formula; system; method; distance from H to Hf (the 3rd nearest Hf) [Å]; stretching force constant between H and Hf (the 3rd nearest Hf) [eV/Å²]
baddeleyite-type hafnium oxide; H(i) center, q = -1; DFT (PBEsol); 2.37; -1.3